Computed values

r2SCAN gives monoclinic GaIn$_{5}$Sb$_{5}$As [Cm] an excess enthalpy over a mechanical mixture of Cm In$_{5}$GaAs$_{6}$ and Cm In$_{5}$GaSb$_{6}$ of 22.64 meV atom⁻¹.